Computed values

When the aqueous oxidation of the Si-H bond of SiH2(OH)-H by H2O2 (3 further explicit waters, etchant at 1 mol/L, multistep oxidation) is calculated with DLPNO-CCSD(T)/CBS//B3LYP-D4 plus ωB97M-V/SMD solvation (remark: this method missed its lab check), the ΔG_RC relative to isolated reactants (T = 25 °C) is 25.7 kJ mol⁻¹, the ΔG of the adduct intermediate with respect to the separate reactants at 25 °C is 90.6 kJ mol⁻¹, the free energy of the second transition state (H–O bond forming, Si–H and O–O bonds breaking, hydrogen transfer) with respect to the isolated reactants at 25 °C is 119.8 kJ mol⁻¹ and the free energy of the product complex with respect to the isolated reactants at 25 °C is -435.2 kJ mol⁻¹.
We ran r²SCAN on Ag on Si's site in HfSiO4 (I41/amd) (remark: the spin is unsure) and found that its number of unpaired electrons per defect of charge +1 is 0.0, its number of unpaired electrons per defect of charge 0 is 1, its number of unpaired electrons per defect of charge -1 is 0.0, its number of unpaired electrons per defect of charge -2 is 1, its number of unpaired electrons per defect of charge -3 is 0.0 and its local magnetic moment on the Ag atom in charge state 0, within its PAW sphere is 0.20 μ_B.
We ran DD-PBE0 on H_i in a-In-Sn-O (In:Sn = 5:1) (averaged over samples, Fermi level at E_C, chemical potential from ½H2) (remark: a learned potential made the glass; the activation energy is too high, to judge by measurements on In-Ga-Zn oxides) and found that its formation plus migration energy for long-range diffusion, from the lowest-energy site, charge state +1 is -0.10 eV.
When an interstitial ruthenium atom (Ru(i)) in alpha-Al2O3 (charge +1, spin 1/2, about Ci symmetry, nucleus: O with 4 Al at 1.85 to 1.99 Å, 4.69 Å from the atom with the most spin, mean of 2 alike) is calculated with DD-PBE0 on HSE06 geometries, the isotropic hyperfine interaction with the oxygen-17 nucleus is -4.08 MHz, the anisotropic ¹⁷O hyperfine coupling constant b (A∥ = a + 2b) is -0.55 MHz, the ¹⁷O C_Q is 2.30 MHz and the site spin magnetisation (Voronoi-cell integration) is 0.003 electrons.